[DFT-PBEsol] YZr (space group Pbcm, orthorhombic): shear modulus = 20 GPa, elastic modulus = 54 GPa
[DFT (r2SCAN)] ZrRh₂Cu (space group P4/mmm, tetragonal): net magnetization = 0.00 μ_B/atom